First-principles data

the first intermediate in the aqueous cleavage of the Si-O bond of SiF3-OSiF3 (a cluster model of SiO2) by HF with H3O⁺, 3 further explicit waters, etchant at 1 mol/L, its parts already together, associative path; at this point: adduct by B3LYP-D4/C-PCM → Si-O bond distance (bond to the leaving group) 1.669 Å
process e⁻ + W(CO)(NO) → W(NO)⁻ + CO (DEA, gas phase) by PBE0-D3(BJ)//ωB97X-D3(BJ) (remark: not checked against measurements; a ground state's spin is unsure) → 0 K thermochemical threshold energy 0.24 eV
hydroxylated bixbyite Y<sub>2</sub>O<sub>3</sub>(111) [3.1 bridging OH nm⁻², 1.0 OH nm⁻² → Cl], surface area of 1.94 nm² per cell by r²SCAN+rVV10 → mean Bader charge of added Cl bonded to 3 Y -0.82 e, mean length of the Cl-Y bonds formed by added Cl with Y coordination number 3 2.939 Å
reduced-density amorphous InGaZnO<sub>4</sub> (ρ = 4.75 g cm⁻³), Ga atom (bonded to 4 O at 1.82 to 2.02 Å), quenched, defect-free, sample ID 2 by r²SCAN (remark: such values missed their lab check; a learned potential made the glass) → ⁷¹Ga quadrupolar coupling constant C_Q 27.5 MHz, asymmetry η<sub>Q</sub> of the quadrupole coupling tensor 0.38
clean (110) facet of W, reaction Hf(MeCp)2Me(OMe) → Hf(MeCp)2(OMe)* + Me* (Hf(MeCp)2Me(OMe) = methoxo(methyl)bis(methylcyclopentadienyl)hafnium), cell footprint 1.13 nm², gas pressure set to 10 Pa by transition-state theory on rev-vdW-DF2//r²SCAN+rVV10 (remark: this method missed its lab check on sticking probabilities; a lower path may exist; crowded by its periodic images; the adsorbed molecule has a nearly broken bond; the saddle may be that of another motion) → common logarithm of the net per-site reaction rate in s⁻¹ at 150 °C, competition from other reactions ignored 4.1, common logarithm of the net per-site reaction rate in s⁻¹ at 250 °C, competition from other reactions ignored 4.1, common logarithm of the net per-site reaction rate in s⁻¹ at 350 °C, competition from other reactions ignored 4.0, common logarithm of the net per-site reaction rate in s⁻¹ at 450 °C, competition from other reactions ignored 4.0
dried amorphous SiO<sub>2</sub> surface exposing strained Si sites (free OH density 1.4 nm⁻²), reaction GeH4 → GeH3* + H* (opening one of the surface's Si-O bonds), A = 1.45 nm² per cell by r²SCAN+rVV10 (remark: one patch of a glass that a learned potential made; the slab has a lower form) → Bader partial charge on the reacting O atom in the transition-state structure -1.60 e, Bader partial charge on the reacting Si atom in the transition-state structure 3.27 e, Bader partial charge on the reacting Ge atom in the transition-state structure 1.56 e, Bader partial charge on the reacting H atom in the transition-state structure -0.64 e
electron-attachment-induced fragmentation of vapor-phase HfF<sub>3</sub>Cl into HfF<sub>2</sub>Cl⁻ and neutral F by B2GP-PLYP-D3(BJ)//ωB97X-D3(BJ) (remark: not checked against measurements) → 0 K thermochemical threshold energy 5.62 eV
clean (0001) facet of Ru, H2 adsorbed, A = 1.01 nm² per cell by rev-vdW-DF2//r²SCAN+rVV10 (remark: this method missed its lab check on desorption; the adsorbed molecule has a nearly broken bond) → molecular adsorption energy (negative if bound) -0.51 eV
gas-phase reaction HN(CH3)2 → CH3NCH2 + H2 by PBE0-D3(BJ) (remark: the same calculation in ωB97M-V missed its lab check on main-group barriers) → ΔH‡(298 K), single step 411.4 kJ/mol, S(TS) − S(reactants) at 298 K and 1 bar, single step 4 J/(mol K)
substitutional Nb at the Zr site in a freestanding β-ZrNCl monolayer by rev-vdW-DF2 (remark: a shallow level, mostly set by the cell's size; depends on the cell's size; such values missed their lab check) → (+/0) donor level above the valence band 1.55 eV, (+/0) donor level below the conduction band 0.36 eV, Fermi-level position of the +1/0 charge-state transition, with the vacuum level as zero -5.33 eV
electron-attachment-induced fragmentation of vapor-phase TaClBr<sub>3</sub> into TaClBr<sub>2</sub>⁻ and neutral Br by r²SCAN-D4//ωB97X-D3(BJ) (remark: not checked against measurements) → 0 K thermochemical threshold energy 2.37 eV
gaseous TaF4(NHtBu), name: (tert-butylamido)tetrafluorotantalum by ωB97X-D3(BJ) → Hirshfeld atomic charge of Ta 0.92 e, least positive fluorine partial atomic charge (Hirshfeld) -0.23 e, Hirshfeld charge of the most positive fluorine atom -0.22 e, Hirshfeld charge on the tert-butylamido ligand -0.01 e
*SiH<sub>3</sub> → *SiH<sub>2</sub> + *H over Cu(111) by RPBE//rev-vdW-DF2 (remark: not checked against measurements) → reaction energy at infinite separation of the adsorbed species 0.20 eV
amorphous ternary oxide containing indium and zinc in a mole ratio of 2 to 1, O atom (bonded to 1 In and 3 Zn; 3.33 Å from the defect) at an O vacancy holding one H (charge +1; as H on metal; the missing O was bonded to 3 In and 1 Zn; nearest metals Zn at 2.2 Å, In at 2.2 Å, In at 2.3 Å, In at 2.3 Å and Zn at 3.4 Å) by HSE06 on r²SCAN geometries (remark: such values missed their lab check; a learned potential made the glass) → oxygen-17 quadrupolar coupling C_Q -1.35 MHz
the reaction SiCl* → Cl* + Si* on Si-terminated ZrSi2(021) (axes c < a < b) by RPBE//rev-vdW-DF2 → activation energy (E<sub>a</sub>) relative to the adsorbed reactant state 0.93 eV
reaction Mo((CH3)3CN)2(N(CH3)2)2* → Mo((CH3)3CN)(N(CH3)2)2* + (CH3)3CN* on Mo(110) precovered with 9.1 O per nm², in-plane cell area 1.75 nm² by r²SCAN+rVV10//rev-vdW-DF2 (remark: this method puts whole depositions too far uphill; the layer rearranges into a higher form than its reference, and a lower one may exist) → reaction energy at infinite separation of the adsorbed species -2.43 eV
Pca2₁ HfO<sub>2</sub>, film constrained in plane to the (011) net of the polar phase, biaxially strained by +3%, in its own energetically favored orientation by r²SCAN (remark: not checked against measurements) → energy referenced to the polar Pca21 film 0.0 meV per formula unit
RhAl (space group Pm-3m), N trapped at a vacancy of Al by PBEsol on rescaled r²SCAN geometries (remark: not checked against measurements) → common logarithm of the vacancy content per matrix atom that puts half of the N in N–vacancy complexes at 100 °C -4.8, common logarithm of the vacancy content per matrix atom that puts half of the N in N–vacancy complexes at 400 °C -3.1, common logarithm of the vacancy content per matrix atom that puts half of the N in N–vacancy complexes at 800 °C -2.2
reaction NClBr(g) + e⁻ → NBr(g) + Cl⁻(g) by B2GP-PLYP-D3(BJ)//ωB97X-D3(BJ) (remark: not checked against measurements) → 0 K thermochemical threshold energy -1.53 eV
pair of neutral Co and Bi atoms in vacuum, lowest-energy state found, ratio of the interatomic potential to the unscreened nuclear repulsion by scalar-relativistic r²SCAN (remark: not checked against measurements) → Coulomb screening factor for atoms 0.35 Å apart 0.0863, Coulomb screening factor for atoms 0.4 Å apart 0.0676, Coulomb screening factor for atoms 0.45 Å apart 0.0539, Coulomb screening factor for atoms 0.5 Å apart 0.0432, Coulomb screening factor for atoms 0.6 Å apart 0.0276, Coulomb screening factor for atoms 0.7 Å apart 0.0180
interstitial O at the Σ5 (210)[001] symmetric tilt grain boundary in L12 Al3Sc, 0.89 solute atoms per nm² by GGA-PBEsol (remark: not checked against measurements) → segregation energy at the most favorable site relative to the corresponding bulk Al<sub>3</sub>Sc site, negative if segregating -0.69 eV
otherwise chlorine-saturated 2×1 silicon (001) surface, band of the Si-Se stretch of SeH bonded to Si (mixed with the motion of the slab's own bonds; one mode per cell) at the reacting site after the step H2Se(g) → SeH* + H* (at the two atoms of one dimer (bare Si and bare Si)), in-plane cell area of 2.4 nm² by r²SCAN+rVV10 (remark: the product may have lower forms) → harmonic frequency 438 1/cm
amorphous HfO2 on amorphous Al2O3, O atom (bonded to 2 Hf at 2.01 to 2.12 Å and 1 Al at 2.04 Å; 2.3 Å from the defect's centre; 1.0 Å into the amorphous HfO2 from the interface) at an O vacancy (charge 0; 1.0 Å into the amorphous Al2O3 from the interface) in a stack by PBEsol ΔSCF on HSE06 geometries (remark: atoms' shifts narrowly missed their lab check; one small model of the interface) → ΔE<sub>B</sub>(O 1s) referenced to the average line position inside the a-HfO<sub>2</sub> layer without the defect -0.08 eV, O 1s initial-state shift with respect to the average binding energy in the interior of the amorphous HfO<sub>2</sub> without the defect -0.07 eV, O 1s binding energy shift arising from final-state effects, relative to the average line inside the amorphous HfO<sub>2</sub> in the absence of the defect -0.01 eV
gaseous HfH(NMe2)3, name: tris(dimethylamido)hydridohafnium by ωB97X-D3(BJ) → distance between the central Hf atom and a coordinating H atom 1.896 Å, distance between the central Hf atom and a coordinating N atom 2.027 Å, angle subtended at Hf by H and N 108 °, N–Hf–N valence angle 111 °
a shorted capacitor of polar (Pca21) Hf0.5Zr0.5O2 (001) between W(110) electrodes, 8 cation planes thick, ordered alloy, bcc W strained to fit the film, abrupt single-domain model, polarization counted from cubic fluorite, with 1/2 F added for each outermost cation at its top interface, polarized toward the top interface by r²SCAN+rVV10 (remark: not checked against measurements) → out-of-plane electric field E<sub>z</sub> inside the film (negative if antiparallel to P) 1.5 MV/cm
a free-standing (011) film of 12 cation layers cut from polar orthorhombic (Pca21) ZrO2, polar axis c, bare, faces named by its polarization as cut by r²SCAN+rVV10 (remark: not checked against measurements; the film left that phase as it relaxed, and what it became depends on the search) → avg. O bond length (O CN = 3, negative polar face) 2.16 Å, avg. O Bader charge (bound to 3 cations, negative polar face) -1.32 e
substitutional N on the O site in amorphous In-Ga-O (In:Ga = 2:1), 0 charge state, N coordinated to one Ga at 1.94 Å and two In at 2.08 and 2.19 Å by r²SCAN (remark: a learned potential made the glass) → Bader charge of that N -1.14 e
cyclo[CH<sub>2</sub>CH<sub>2</sub>CH<sub>2</sub>CHCH]_ads → cyclo[CH<sub>2</sub>CH<sub>2</sub>CHCHCH]_ads + H_ads at the Al/Ir-terminated IrAl(110) surface by r²SCAN+rVV10//rev-vdW-DF2 (remark: not checked against measurements) → reaction energy at infinite separation of the adsorbed species -0.12 eV
the gas-phase dissociative ionization e⁻ + ZnMe(NCO) → Zn(NCO)⁺ + CH3 + 2 e⁻ by ωB97M-V//ωB97X-D3(BJ) (remark: not checked against measurements) → 0 K thermochemical threshold energy 12.23 eV
film of HfO<sub>2</sub> on SiO<sub>2</sub>-covered Si(001), O atom (bonded to 1 Si at 1.56 Å and 1 Hf at 2.01 Å with an angle of 126°; 0.1 Å into the amorphous HfO2 from the SiO2/HfO2 interface nearest the channel's upper face) in a stack by HSE06 ΔSCF (remark: atoms' shifts narrowly missed their lab check; one small model of the interface; includes this model's interface dipole) → O 1s binding energy minus its mean inside the amorphous SiO<sub>2</sub> on the top side of the channel -1.58 eV
N on O's site in amorphous Ga-Zn oxide (Ga:Zn = 2:1), at an O site originally bonded to Ga at 1.87 Å, Ga at 1.90 Å, Ga at 1.94 Å by HSE (remark: a learned potential made the glass; not checked against measurements, and a related check on crystals missed; one site in one model) → (+/-) transition level above the valence band 1.49 eV
SiBr4 adsorbed on bare Co(0001), coverage 1.19 per nm², intact by r²SCAN+rVV10 (remark: at best metastable, as a reacted form is lower in r2SCAN+rVV10) → adsorbate charge state from Bader charge analysis (net charge, electron gain negative) -0.05 e, adsorbate-induced work function change -1.03 eV, absolute value of the Hirshfeld magnetic moment on the adsorbate 0.07 Bohr magnetons